Computed values

* Ba2CdSe2F2 (P-4m2): PBEsol enthalpy of formation -2.44 eV/atom
* K3WO3F3 (R3): r2SCAN+D3(BJ) enthalpy of formation -2.78 eV/atom